Calculated properties

## MoAu5 in Cmmm
PBEsol results
remark: not the ground state
bulk modulus K: 175 GPa

## Ag2TiS3 in Cc
PET-OMat-S (machine-learned potential) results
bulk modulus K: 52 GPa

## Hf3VCo4 in P4/mmm
MACE-MPA-0 (machine-learned potential) results
bulk modulus K: 154 GPa

## Rh5Cu3 in Cmmm
MACE-MPA-0 (machine-learned potential) results
bulk modulus K: 193 GPa

## Ag5Ga4 in I4/mmm
PET-OMAD-S (machine-learned potential) results
bulk modulus K: 87 GPa

## VTaMoIr in F-43m
PET-OMat-S (machine-learned potential) results
bulk modulus K: 240 GPa

## UIn3 in Pm-3m
HSE06 results
remark: not the ground state
bulk modulus K: 67 GPa

## BaAl2Sn2O8 in P-3
PBEsol results
bulk modulus K: 75 GPa

## LiNbIrAl in F-43m
PBEsol results
bulk modulus K: 180 GPa

## BaSrSbI in R3m
SevenNet-0 (machine-learned potential) results
bulk modulus K: 31 GPa

## CuCd2AlTe4 in I-42m
PET-MAD-S 1.6 (machine-learned potential) results
bulk modulus K: 45 GPa

## Cu7In in Fm-3m
r2SCAN results
bulk modulus K: 142 GPa

## Ti5TaFe6 in Immm
SevenNet-l3i5 (machine-learned potential) results
bulk modulus K: 198 GPa

## Cs2AuBi in Cmcm
PBEsol results
bulk modulus K: 13 GPa

## Ru3Si in Fm-3m
r2SCAN results
remark: doubtful: the cell is unstable against strain in DFT
bulk modulus K: 246 GPa

## Cu7Pd2 in P-31m
EAM (force field) results
bulk modulus K: 128 GPa